Calculated properties

[r2SCAN+rVV10] Fm-3m Pt(100) on F-43m ZnTe(100) (remark: this method failed a lab check: work of separation): work of separation (WoS) = 2.71 J/m²